First-principles data

- NaHClBr [Cm]: PBEsol lowest ω_opt(Γ) (< 0 if imaginary) 73.92 cm^-1
- Hf2GaN [P6_3/mmc]: PET-MAD-S 1.6 (machine-learned potential) (remark: without LO-TO splitting) ω_max(Γ) 528 cm^-1
- (100) In5GaAs2Sb4 surface [C2], 13.4 Å film: LDA (remark: doubtful: it includes the strain energy of another functional's geometry) γ_surf 0.56 J m-2
- TiNi2 [P6_3/mmc], Al-for-Ni substitution (site 1 of 2), 1 in 24: PET-OMat-S (machine-learned potential) substitution energy E_sub -0.72 eV
- ZrVI6 [P-31m], neutral vacant I site, 24-atom cell, from the pure elements: r²SCAN+D3(BJ) (remark: not the ground state) formation energy E_f 2.69 eV
- CuNO3 [R-3c], Cd-for-Cu substitution, 1 in 8: HSE06 calculated widest band gap in the vicinity of the Fermi level 1.092 eV, calculated energy gap between occupied and unoccupied states 0.000 eV
- ScPO3 [R3m]: SOGGA11 VRH shear modulus G 17.72 GPa, Young's modulus (Voigt–Reuss–Hill average) 49.06 GPa, second-order elastic constant C11 146.9 GPa, second-order elastic constant C12 81.20 GPa, second-order elastic constant C13 47.25 GPa, second-order elastic constant C33 66.79 GPa
- (10-10) Ca2Pd3Sb surface [P6_3/mmc], 9.7 Å film: HSE06 calculated electronic band gap 0.00 eV
- HfSnS4 [C2/c], nanosheet, 1 layer: r²SCAN+rVV10 (remark: doubtful: it includes the strain energy of another functional's geometry) formation energy -1.12 eV per atom
- Sc4In2Al2ON7 [Cm], middle pair: HSE06 (remark: doubtful: it includes the strain energy of another functional's geometry) defect–defect interaction energy (negative if attractive) 0.298 eV
- L21 MnCu2Al, neutral Al-on-Cu antisite, 32-atom cell: PBEsol density of electronic states g(E) within roughly 0.4 eV on either side of the Fermi level 0.401 states/eV per atom, spin polarisation near the Fermi level -20.79 %, largest single-site spin moment (m_max) 3.330 μB
- SrCuBi [P-6m2], Sb substituting for Bi, 1 in 8: HSE06 density of electronic states g(E) within roughly 0.4 eV on either side of the Fermi level 0.140 states/eV per atom